First-principles data

At the PBEsol level, Au incorporated on the Cu sublattice (AuCu) in rhombohedral AgCuF6 (R-3) (1 in 4) (remark: doubtful: two programs disagree under PBEsol) shows a ΔE_sub of 0.84 eV. According to PET-OMAD-S (machine-learned potential), Mg2RuGa (P63/mmc) has a bulk modulus K of 89 GPa. At the PBEsol level, a (110)-oriented surface of tetragonal HfInNb (I4mm) (17.5 Å film) shows a surface formation energy of 1.83 J m-2. At the r²SCAN level, a (100)-oriented surface of tetragonal In4SbSe3 (I4/mmm) (14.7 Å film) shows a surface formation energy of 0.30 J m-2. At the LDA level, a neutral Ba-on-Bi antisite in BaAu3Bi3 (P63/m) (28-atom cell) shows a density of states within about 0.4 eV of the Fermi energy of 0.391 states/eV per atom. According to revTPSS, monoclinic BiGe2O7Sb (C2) has an effective mass of electrons of 0.52 m₀. At the r2SCAN+rVV10 level, the (100) surface of Cs2RuO2Cl4 (I4/mmm) (14.5 Å film) shows an ionization energy of 6.59 eV. According to r²SCAN, Mo incorporated on the Sc sublattice (MoSc) in rhombohedral AsSSc2 (R-3m) (1 in 14) has a lattice constant a of 3.768 angstrom, a lattice constant c of 18.38 angstrom, an average distance from the impurity site to the 6 nearest atoms of 2.638 angstrom and a volume change per atom of -1.488 %. According to MS-PBEl, a neutral Ti vacancy (site 2 of 3) in Ti4Mo3Al9 (P4/mmm) (32-atom cell) has a density of states within about 0.4 eV of the Fermi energy of 0.602 states/eV per atom. According to r²SCAN, the neutral Ni vacancy (VNi) in tetragonal Br5K2Ni (I4mm) (32-atom cell, from the pure elements) (remark: doubtful) has a defect formation energy of 2.43 eV. At the WC level, monoclinic Al2Ca3Tl4 (C2/m) shows an E_form of -0.32 eV atom⁻¹. According to r²SCAN, Sn incorporated on the As sublattice (SnAs) in trigonal AsCa2I (P3m1) (11.1% Sn) has a lattice constant a of 4.506 angstrom, a lattice constant c of 8.022 angstrom, an average distance from the impurity site to the 6 nearest atoms of 3.116 angstrom and a volume change per atom of 2.091 %.